Calculated properties

| Formula | Symmetry | Method | Calculated energy gap [eV] |
|---|---|---|---|
| La₃Y₂Bi₃ | P6₃/mcm | r2SCAN+rVV10 | 0.00 |
| Ra₄ZrO₆ | R3̄c | an optimally tuned hybrid with r2SCAN's spin-orbit coupling | 4.43 |